Within r2SCAN with HSE06 band edges, Ce on the Ti site in tetragonal lead titanate (remark: a charge may not be stable; not checked against measurements) is found to have a zero phonon line (hole capture at charge -1) of 2.22 eV, a relaxation energy (hole capture at charge -1) of 0.47 eV, a mean phonon energy (hole capture at charge -1) of 77 meV, a lower bound on the Huang Rhys factor (hole capture at charge -1) of 6.1, a classical barrier to nonradiative capture (hole capture at charge -1) of 1.64 eV and an emission width at 300 K (hole capture at charge -1) of 0.47 eV.

Within r2SCAN+rVV10 with HSE06 band edges, Ni in an interstitial position in rhombohedral bismuth selenide (remark: a lower state may be missing; a charge may not be stable; this method missed its lab check on levels) is found to have a zero phonon line (hole capture at charge +1) of 0.58 eV.

Si in an interstitial position in ordered ZnSe₀.₂₅S₀.₇₅ (space group P4̄3m) (ordered alloy) was studied in r2SCAN with HSE06 band edges (remark: a lower state may be missing; a charge may not be stable), where its zero phonon line (electron capture at charge +1) equals 1.53 eV, its relaxation energy (electron capture at charge +1) equals 0.46 eV, its mean phonon energy (electron capture at charge +1) equals 39 meV, its lower bound on the Huang Rhys factor (electron capture at charge +1) equals 11.7, its classical barrier to nonradiative capture (electron capture at charge +1) equals 0.63 eV and its emission width at 300 K (electron capture at charge +1) equals 0.40 eV.

Within DD-RSH-CAM, Pd on Ga's site in luzonite Ga3AlAs4 (space group P-43m) (an ordered alloy) is found to have a zero phonon line (hole capture at charge -2) of 1.20 eV, a relaxation energy (hole capture at charge -2) of 0.19 eV, a mean phonon energy (hole capture at charge -2) of 21 meV, a lower bound on the Huang Rhys factor (hole capture at charge -2) of 8.9, a classical barrier to nonradiative capture (hole capture at charge -2) of 1.34 eV and an emission peak if radiative (hole capture at charge -2) of 1.01 eV.

Within r2SCAN+rVV10 with HSE06 band edges, interstitial Mg in stibnite Sb2S3 (space group Pnma) (remark: a lower state may be missing) is found to have a zero phonon line (hole capture at charge 0) of 0.98 eV and a relaxation energy (hole capture at charge 0) of 0.76 eV.

Ru in an interstitial position in zircon (ZrSiO₄) was studied in DFT-HSE06 (remark: a lower state may be missing; a charge may not be stable; this method missed its lab check on levels), where its zero phonon line (hole capture at charge +1) equals 4.03 eV, its relaxation energy (hole capture at charge +1) equals 1.74 eV, its mean phonon energy (hole capture at charge +1) equals 59 meV, its lower bound on the Huang Rhys factor (hole capture at charge +1) equals 29.5, its classical barrier to nonradiative capture (hole capture at charge +1) equals 0.76 eV and its emission peak if radiative (hole capture at charge +1) equals 2.30 eV.

Within DD-RSH-CAM, Pt on Al's site in Ga7AlAs8 (space group F-43m) (an ordered alloy) is found to have a zero phonon line (electron capture at charge 0) of 0.94 eV, a relaxation energy (electron capture at charge 0) of 0.11 eV, a mean phonon energy (electron capture at charge 0) of 25 meV, a lower bound on the Huang Rhys factor (electron capture at charge 0) of 4.4, a classical barrier to nonradiative capture (electron capture at charge 0) of 1.54 eV and an emission peak if radiative (electron capture at charge 0) of 0.83 eV.

Within r2SCAN with HSE06 band edges + a polaron self-interaction correction, Cd on Nb's site in ferroelectric LiNbO3 (space group R3c) is found to have a zero phonon line (electron capture at charge -2) of 3.45 eV, a relaxation energy (electron capture at charge -2) of 1.19 eV, a mean phonon energy (electron capture at charge -2) of 61 meV, a lower bound on the Huang Rhys factor (electron capture at charge -2) of 19.5, a classical barrier to nonradiative capture (electron capture at charge -2) of 1.08 eV and an emission width at 300 K (electron capture at charge -2) of 0.70 eV.

Within DD-RSH-CAM, K on the Ge site in rutile germanium dioxide (remark: a charge may not be stable) is found to have a zero phonon line (hole capture at charge -2) of 2.73 eV, a relaxation energy (hole capture at charge -2) of 1.46 eV, a mean phonon energy (hole capture at charge -2) of 59 meV, a lower bound on the Huang Rhys factor (hole capture at charge -2) of 24.7, a classical barrier to nonradiative capture (hole capture at charge -2) of 0.28 eV and an emission peak if radiative (hole capture at charge -2) of 1.27 eV.

Mo on the Ti site in rhombohedral barium titanate (space group R3m) was studied in DFT-HSE06, where its zero phonon line (hole capture at charge +1) equals 2.60 eV, its relaxation energy (hole capture at charge +1) equals 1.09 eV, its mean phonon energy (hole capture at charge +1) equals 78 meV, its lower bound on the Huang Rhys factor (hole capture at charge +1) equals 14.0, its classical barrier to nonradiative capture (hole capture at charge +1) equals 0.52 eV and its emission peak if radiative (hole capture at charge +1) equals 1.51 eV.

Ba on Si's site in Si2CN4 (space group Aea2) was studied in DD-RSH-CAM, where its zero phonon line (electron capture at charge -1) equals 4.40 eV, its relaxation energy (electron capture at charge -1) equals 1.24 eV, its mean phonon energy (electron capture at charge -1) equals 100 meV, its classical barrier to nonradiative capture (electron capture at charge -1) equals 2.02 eV, its emission peak if radiative (electron capture at charge -1) equals 3.16 eV and its emission width at 300 K (electron capture at charge -1) equals 0.85 eV.

Within DD-RSH-CAM, Cu on the Mg site in ordered Mg₀.₅Zn₀.₅O (space group Pmc2₁) (ordered alloy) (remark: this method missed its lab check on levels) is found to have a zero phonon line (electron capture at charge +1) of 4.38 eV, a relaxation energy (electron capture at charge +1) of 1.16 eV, a mean phonon energy (electron capture at charge +1) of 76 meV, a lower bound on the Huang Rhys factor (electron capture at charge +1) of 15.4, a classical barrier to nonradiative capture (electron capture at charge +1) of 2.22 eV and an emission peak if radiative (electron capture at charge +1) of 3.21 eV.

Bi on the Ta site in ferroelectric lithium tantalate was studied in r2SCAN with HSE06 band edges, where its zero phonon line (hole capture at charge -2) equals 2.79 eV, its relaxation energy (hole capture at charge -2) equals 0.87 eV, its mean phonon energy (hole capture at charge -2) equals 80 meV, its lower bound on the Huang Rhys factor (hole capture at charge -2) equals 10.9, its classical barrier to nonradiative capture (hole capture at charge -2) equals 1.06 eV and its emission width at 300 K (hole capture at charge -2) equals 0.65 eV.

Within DFT-HSE06, Cu on the Al site in ordered Ga₀.₂₅Al₀.₇₅P (space group P4̄3m) (ordered alloy) (remark: this method missed its lab check on levels) is found to have a zero phonon line (electron capture at charge -1) of 1.09 eV, a relaxation energy (electron capture at charge -1) of 0.20 eV, a mean phonon energy (electron capture at charge -1) of 34 meV, a lower bound on the Huang Rhys factor (electron capture at charge -1) of 5.8, a classical barrier to nonradiative capture (electron capture at charge -1) of 0.99 eV and an emission peak if radiative (electron capture at charge -1) of 0.89 eV.

F in an interstitial position in ordered AlSb₀.₅As₀.₅ (space group P4̄m2) (ordered alloy) was studied in DFT-HSE06 (remark: not converged with the cell's size; a lower state may be missing; a charge may not be stable; this method missed its lab check on levels), where its zero phonon line (electron capture at charge 0) equals 1.08 eV, its relaxation energy (electron capture at charge 0) equals 0.22 eV, its mean phonon energy (electron capture at charge 0) equals 35 meV, its classical barrier to nonradiative capture (electron capture at charge 0) equals 0.82 eV, its emission peak if radiative (electron capture at charge 0) equals 0.86 eV and its emission width at 300 K (electron capture at charge 0) equals 0.27 eV.

Sr on B's site in Al7BN8 (space group Cm) (an ordered alloy) was studied in DD-RSH-CAM (remark: a charge may not be stable; this method missed its lab check on levels), where its zero phonon line (electron capture at charge 0) equals 4.63 eV, its relaxation energy (electron capture at charge 0) equals 0.88 eV, its mean phonon energy (electron capture at charge 0) equals 80 meV, its lower bound on the Huang Rhys factor (electron capture at charge 0) equals 11.0, its classical barrier to nonradiative capture (electron capture at charge 0) equals 3.99 eV and its emission peak if radiative (electron capture at charge 0) equals 3.75 eV.